At the r2SCAN with half a core hole level, an O atom (neighbours Ga at 1.96 Å (which has 4 O), In at 2.21 Å (5 O), In at 2.21 Å (5 O), In at 2.23 Å (6 O)) in InGaZnO4 (amorphous, low density, 5.53 g/cm³) (no defects, quench #8, broadening = 1 eV, energy calibrated to expt. ZnO peak) (remark: not checked against measurements; a learned potential made the glass) shows an O K-edge absorption intensity at the top of peak 1 of 4 (as a cross section) of 1.13 Mb, an O K-edge absorption cross section at the 2nd of 4 peaks of 0.90 Mb, a maximum cross-section of the 3rd of 4 peaks in the O K-edge absorption spectrum of 0.98 Mb and an O K-edge NEXAFS peak height (absolute cross section, 4th of 4 peaks) of 0.46 Mb.
According to LAK with a full core hole on r2SCAN geometries, an O atom (of a hydroxyl; neighbours Zn at 2.17 Å (which has 5 O), In at 2.19 Å (5 O), In at 2.34 Å (6 O); H at 0.969 Å; 0.97 Å from the defect) at interstitial H (charge +1; as a hydroxyl; nearest metals Zn at 2.5 Å, In at 2.6 Å, In at 2.6 Å, In at 3.0 Å and Zn at 3.2 Å) in indium zinc oxide (amorphous, 5 In per 1 Zn) (smeared by 1 eV, energy axis anchored to the peak position measured for ZnO) (remark: not checked against measurements; a learned potential made the glass) has an O K-edge absorption intensity at the top of peak 1 of 3 (as a cross section) of 1.31 Mb, an O K-edge absorption cross section at the 2nd of 3 peaks of 0.98 Mb and a maximum cross-section of the 3rd of 3 peaks in the O K-edge absorption spectrum of 0.85 Mb.
According to LAK with a full core hole on r2SCAN geometries, an O atom (neighbours Zn at 1.90 Å (which has 4 O), Zn at 1.94 Å (4 O), Zn at 1.95 Å (4 O), Zn at 1.99 Å (4 O)) in gallium zinc oxide (amorphous, 1 Ga per 5 Zn) (no defects, quench #7, broadening = 1 eV, energy calibrated to expt. ZnO peak) (remark: not checked against measurements; a learned potential made the glass) has an O K-edge absorption intensity at the top of peak 1 of 3 (as a cross section) of 0.73 Mb, an O K-edge absorption cross section at the 2nd of 3 peaks of 1.00 Mb and a maximum cross-section of the 3rd of 3 peaks in the O K-edge absorption spectrum of 0.45 Mb.
At the r2SCAN with half a core hole level, an O atom (neighbours In at 2.08 Å (which has 6 O), In at 2.11 Å (6 O), In at 2.26 Å (7 O)) in indium gallium oxide (amorphous, 2 In per 1 Ga) (no defects, quench #2, broadening = 1 eV, energy calibrated to expt. ZnO peak) (remark: not checked against measurements; a learned potential made the glass) shows an O K-edge absorption intensity at the top of peak 1 of 4 (as a cross section) of 1.39 Mb, an O K-edge absorption cross section at the 2nd of 4 peaks of 0.73 Mb, a maximum cross-section of the 3rd of 4 peaks in the O K-edge absorption spectrum of 0.83 Mb and an O K-edge NEXAFS peak height (absolute cross section, 4th of 4 peaks) of 0.51 Mb.
At the r2SCAN with half a core hole level, an O atom (neighbours Zn at 1.96 Å (which has 3 O), Zn at 2.00 Å (4 O), In at 2.16 Å (5 O), In at 2.20 Å (4 O); 2.58 Å from the defect) at an O vacancy (charge 0; the missing O was bonded to 2 In and 1 Zn; nearest metals In at 1.8 Å, Zn at 2.0 Å, In at 2.1 Å, In at 3.5 Å and Ga at 3.5 Å) in a-InGaZnO (In:Ga:Zn = 4:2:3) (smeared by 1 eV, energy axis anchored to the peak position measured for ZnO) (remark: not checked against measurements; a learned potential made the glass) shows an O K-edge absorption intensity at the top of peak 1 of 3 (as a cross section) of 0.80 Mb, an O K-edge absorption cross section at the 2nd of 3 peaks of 1.03 Mb and a maximum cross-section of the 3rd of 3 peaks in the O K-edge absorption spectrum of 0.55 Mb.
At the r2SCAN with half a core hole level, the mean spectrum of 64 random O atoms in amorphous Ga-Zn oxide (Ga:Zn = 5:1) (defect-free, 1 eV broadening, energy scale calibrated to ZnO's measured peak) (remark: not checked against measurements; a learned potential made the glass) shows a maximum cross section σ_max of the sole O K-edge absorption peak of 1.03 Mb.
According to r2SCAN with half a core hole, an O atom (neighbours Ga at 1.86 Å (which has 4 O), Ga at 1.86 Å (4 O), Ga at 2.04 Å (5 O)) in amorphous Ga-Zn oxide (Ga:Zn = 2:1) (defect-free, quenched sample 7, 1 eV broadening, energy scale calibrated to ZnO's measured peak) (remark: not checked against measurements; a learned potential made the glass) has an O K-edge absorption intensity at the top of peak 1 of 2 (as a cross section) of 1.22 Mb and an O K-edge absorption cross section at the 2nd of 2 peaks of 0.96 Mb.
At the LAK with a full core hole on r2SCAN geometries level, an O atom (neighbours Ga at 1.85 Å (which has 5 O), Ga at 1.87 Å (4 O), In at 2.27 Å (6 O)) in amorphous In-Ga-Zn oxide (In:Ga:Zn = 1:4:1) (defect-free, quenched sample 3, 1 eV broadening, energy scale calibrated to ZnO's measured peak) (remark: not checked against measurements; a learned potential made the glass) shows an O K-edge absorption intensity at the top of peak 1 of 3 (as a cross section) of 0.98 Mb, an O K-edge absorption cross section at the 2nd of 3 peaks of 0.65 Mb and a maximum cross-section of the 3rd of 3 peaks in the O K-edge absorption spectrum of 0.41 Mb.
According to r2SCAN with a full core hole, an O atom (neighbours Zn at 1.93 Å (which has 4 O), Zn at 1.95 Å (5 O), In at 2.05 Å (5 O)) in a-InGaZnO (In:Ga:Zn = 2:1:3) (no defects, quench #4, broadening = 1 eV, energy calibrated to expt. ZnO peak) (remark: not checked against measurements; a learned potential made the glass) has an O K-edge absorption intensity at the top of peak 1 of 3 (as a cross section) of 1.02 Mb, an O K-edge absorption cross section at the 2nd of 3 peaks of 0.94 Mb and a maximum cross-section of the 3rd of 3 peaks in the O K-edge absorption spectrum of 0.50 Mb.
At the LAK with a full core hole on r2SCAN geometries level, an O atom (neighbours Ga at 1.86 Å (which has 4 O), In at 2.06 Å (4 O), In at 2.14 Å (5 O)) in indium gallium oxide (amorphous, 1 In per 2 Ga) (no defects, quench #8, broadening = 1 eV, energy calibrated to expt. ZnO peak) (remark: not checked against measurements; a learned potential made the glass) shows an O K-edge absorption intensity at the top of peak 1 of 3 (as a cross section) of 0.93 Mb, an O K-edge absorption cross section at the 2nd of 3 peaks of 0.75 Mb and a maximum cross-section of the 3rd of 3 peaks in the O K-edge absorption spectrum of 0.52 Mb.
According to r2SCAN with a full core hole, an O atom (neighbours Ga at 1.80 Å (which has 4 O), Ga at 1.87 Å (5 O), Ga at 1.88 Å (5 O)) in gallium zinc oxide (amorphous, 1 Ga per 1 Zn) (no defects, quench #2, broadening = 1 eV, energy calibrated to expt. ZnO peak) (remark: not checked against measurements; a learned potential made the glass) has an O K-edge absorption intensity at the top of peak 1 of 3 (as a cross section) of 1.07 Mb, an O K-edge absorption cross section at the 2nd of 3 peaks of 1.01 Mb and a maximum cross-section of the 3rd of 3 peaks in the O K-edge absorption spectrum of 0.76 Mb.
At the r2SCAN with half a core hole level, an O atom (neighbours Ga at 1.83 Å (which has 4 O), Ga at 1.92 Å (4 O), Ga at 1.98 Å (5 O); 1.82 Å from the defect) at an O vacancy (charge +2; the missing O was bonded to 3 Ga; nearest metals Ga at 2.0 Å, Ga at 2.2 Å, Ga at 2.6 Å, Ga at 3.1 Å and Ga at 3.4 Å) in Ga2O3 (amorphous) (smeared by 1 eV, energy axis anchored to the peak position measured for ZnO) (remark: not checked against measurements; a learned potential made the glass) shows an O K-edge absorption intensity at the top of peak 1 of 3 (as a cross section) of 1.09 Mb, an O K-edge absorption cross section at the 2nd of 3 peaks of 1.03 Mb and a maximum cross-section of the 3rd of 3 peaks in the O K-edge absorption spectrum of 0.50 Mb.